transition-state theory on ωB97M-V//PBE0-D3(BJ) run on gas-phase reaction GeH4 + H2S → GeH3(SH) + H2 (remark: not checked against measurements; the barrier from the reactants' complex may be much higher) finished: log10 of the rate per molecule in s⁻¹ at a co-reactant partial pressure of 100 Pa and 200 °C = -21.3, log10 of the rate per molecule in s⁻¹ at a co-reactant partial pressure of 100 Pa and 300 °C = -16.8, log10 of the rate per molecule in s⁻¹ at a co-reactant partial pressure of 100 Pa and 400 °C = -13.6
PBE0-D3(BJ) run on gaseous ReCp(CO)2(N2) finished: electric dipole moment = 4.43 D, HOMO level = -6.40 eV, computed ε_LUMO − ε_HOMO = 5.58 eV, ZPE = 291.7 kJ/mol, S°_298 = 442 J/(mol K), harmonic IR peak position of the most intense band = 2031 cm-1
HSE06-D3(BJ)//r²SCAN+rVV10 run on a-SiO₂ with a surface OH coverage of 4.1 per nm², reaction O-H* + Hf(NMe2)4 → O-Hf(NMe2)3* + HNMe2 (Hf(NMe2)4 = tetrakis(dimethylamido)hafnium) at a full inhibitor layer of 1,3-diisopropylimidazol-2-ylidene (bound by IiPr + H* → C9H17N2*; 0.7 per nm²), simulation cell cross-section 1.45 nm² (remark: not checked against measurements; from a constrained structure, not a true saddle; one patch of a glass that a learned potential made; the slab has a lower form) finished: TS energy relative to separated reactants = -1.12 eV, activation energy from the adsorbed state = 0.29 eV
r²SCAN + T-matrix and Boltzmann transport run on 3C-silicon carbide (space group F4̄3m), F incorporated on the C sublattice (F_C), charge state +1, off-center F, free-carrier scattering neglected (remark: this method missed its lab check on dopants that give free carriers; the defect's scattering is probably a little low; may not be converged in the phonon mesh; its structure depends on the supercell's size) finished: lattice thermal conductivity at 300 K for a defect concentration of 1 × 10¹⁷ cm⁻³ = 503 W m⁻¹ K⁻¹, lattice component of the thermal conductivity at 300 K with 1 × 10¹⁸ defects per cm³ = 483 W m⁻¹ K⁻¹, κ_L at 300 K with 1 × 10¹⁹ defects/cm³ = 386 W m⁻¹ K⁻¹, κ_L at 300 K with 1 × 10²⁰ defects/cm³ = 211 W m⁻¹ K⁻¹